Simulation summary

| Formula | Space group | System | Functional | Remark | Result |
|---|---|---|---|---|---|
| NiAs-type baria | - | -1% isotropic strain within the (0001) plane | MACE-MPA-0 (machine-learned potential) | - | energy relative to the unstrained cell 2.059 meV/atom; mean in-plane stress, positive in tension -1.536 GPa |
| Pb$_{2}$SiSe$_{4}$ | P2$_{1}$/c | +2% axial strain in the [001] direction | GFN1-xTB (tight binding) | - | energy relative to the unstrained cell 1.035 meV/atom; uniaxial stress, positive in tension 0.657 GPa |
| W$_{3}$S$_{5}$Se | - | two-dimensional crystal, +2.25% uniaxial strain along the shortest lattice vector, other dimensions fixed | PET-OMAD-S (machine-learned potential) | - | energy relative to the unstrained cell 5.903 meV/atom; uniaxial stress, positive in tension 2.933 N/m |
| copper (Cu) | - | -1% isotropic strain within the (001) plane | GFN1-xTB (tight binding) | - | energy relative to the unstrained cell 0.539 meV/atom; mean in-plane stress, positive in tension -0.696 GPa |
| LiSbS2 | C2/c | +0.8% uniaxial strain along [010] | DFT (LDA) | doubtful | energy relative to the unstrained cell 0.303 meV/atom; uniaxial stress, positive in tension 0.634 GPa |
| SnSi6Ge7 | R3 | +0.8% biaxial strain in the (0001) plane | GFN1-xTB (tight binding) | - | energy relative to the unstrained cell 1.399 meV/atom; mean in-plane stress, positive in tension 1.173 GPa |
| K$_{2}$NaCl$_{3}$ | P$\bar{3}$m1 | +1.5% biaxial strain in (0001), no Poisson relaxation | DFT-PBEsol | - | energy relative to the unstrained cell 1.245 meV/atom; mean in-plane stress, positive in tension 0.632 GPa |
| CsAg$_{3}$O$_{2}$ | P$\bar{3}$m1 | +1.6% biaxial strain in (0001), no Poisson relaxation | PET-OMat-S (machine-learned potential) | - | energy relative to the unstrained cell 1.915 meV/atom; mean in-plane stress, positive in tension 0.651 GPa |
| B$_{2}$NP | R3m | +2% isotropic strain within the (0001) plane | PET-MAD-S 1.6 (machine-learned potential) | - | energy relative to the unstrained cell 10.04 meV/atom; mean in-plane stress, positive in tension 9.020 GPa |
| CdZnSSe | P3m1 | +1.12% shear deformation between [0001] and [11$\bar{2}$0] | Stillinger-Weber (force field) | - | energy relative to the unstrained cell 0.312 meV/atom; shear stress 0.378 GPa |
| WMo3S8 | Imm2 | -0.75% biaxial strain in the (010) plane | GFN1-xTB (tight binding) | doubtful: it relaxed to a cell whose proportions differ from the given one's by over 8% | energy relative to the unstrained cell 1.248 meV/atom; mean in-plane stress, positive in tension -1.538 GPa |
| beta-trisilicon tetranitride | - | -1.2% isotropic strain within the (0001) plane | MACE-MPA-0 (machine-learned potential) | - | energy relative to the unstrained cell 5.119 meV/atom; mean in-plane stress, positive in tension -6.529 GPa |
| WMo3N4 | P-6m2 | -4.5% uniaxial strain along [0001], other dimensions held | MACE-MPA-0 (machine-learned potential) | - | energy relative to the unstrained cell 59.70 meV/atom; uniaxial stress, positive in tension -45.13 GPa |
| Li$_{2}$Fe$_{3}$TeO$_{8}$ | P6$_{3}$mc | +0.75% isotropic strain within the (0001) plane | MACE-MPA-0 (machine-learned potential) | - | energy relative to the unstrained cell 0.809 meV/atom; mean in-plane stress, positive in tension 1.519 GPa |
| Ge3Si5 | Pm | -0.8% uniaxial strain along [100] | Tersoff (force field) | - | energy relative to the unstrained cell 0.636 meV/atom; uniaxial stress, positive in tension -1.173 GPa |
| CoCuIn$_{3}$ | P3m1 | +2% biaxial strain in (11$\bar{2}$0), no Poisson relaxation | MACE-MPA-0 (machine-learned potential) | - | energy relative to the unstrained cell 8.769 meV/atom; mean in-plane stress, positive in tension 3.533 GPa |
| rutile (titanium(IV) oxide) | - | uniaxial ε_[001] = +2%, ε$_{⊥}$ = 0 | GFN1-xTB (tight binding) | - | energy relative to the unstrained cell 3.484 meV/atom; uniaxial stress, positive in tension 5.825 GPa |
| NaAgSe | P4/nmm | +1.5% isotropic strain within the (001) plane | PBE+D3(BJ) | - | energy relative to the unstrained cell 1.879 meV/atom; mean in-plane stress, positive in tension 0.954 GPa |
| disilver carbonate (Ag$_{2}$CO$_{3}$) | P2$_{1}$/m | -0.8% axial strain in the [010] direction | DFT-PBEsol | - | energy relative to the unstrained cell 0.253 meV/atom; uniaxial stress, positive in tension -0.756 GPa |
| Mg$_{4}$Ge$_{2}$SnSiN$_{8}$ | P1 | +2.25% shear deformation between [001] and [100] | PET-MAD-S 1.6 (machine-learned potential) | - | energy relative to the unstrained cell 1.739 meV/atom; shear stress 2.087 GPa |
| CoNi$_{3}$Si$_{8}$ | Cmmm | +1% isotropic strain within the (001) plane | GFN1-xTB (tight binding) | - | energy relative to the unstrained cell 0.934 meV/atom; mean in-plane stress, positive in tension 1.031 GPa |
| BaYMn$_{2}$O$_{5}$ | P4/mmm | uniaxial ε_[001] = +2.4%, ε$_{⊥}$ = 0 | PET-OMat-S (machine-learned potential) | not the ground state | energy relative to the unstrained cell 3.716 meV/atom; uniaxial stress, positive in tension 3.473 GPa |
| WS2 | P63/mmc | +4.5% biaxial strain in the (0001) plane, other dimensions held | PBE+D3(BJ) | - | energy relative to the unstrained cell 60.89 meV/atom; mean in-plane stress, positive in tension 11.54 GPa |
| RuVO$_{4}$ | Cmmm | +3% isotropic strain within the (001) plane | PET-OMAD-S (machine-learned potential) | - | energy relative to the unstrained cell 24.78 meV/atom; mean in-plane stress, positive in tension 12.91 GPa |